formula & space group & theory & remark & formation energy per atom [eV/atom] \\
\hline
Zr-Pt-Co-Al compound ZrPtCoAl & F-43m & hybrid DFT (HSE06) & not the ground state & -1.06 \\